Simulation summary

Within HSE06, a vacancy on the Ga sublattice in IGZO (InGaZnO4) (P2/m) (Ga and Zn ordered in rows, charge 0, spin 1/2, about C1 symmetry, nucleus: In with 6 O at 2.13 to 2.22 Å, 4.74 Å from the atom with the most spin) (remark: the state is in doubt; the sign means little, as η is near 1) is found to have a quadrupole coupling eQVzz/h of ¹¹⁵In of 149 MHz and a field-gradient asymmetry η of 0.99.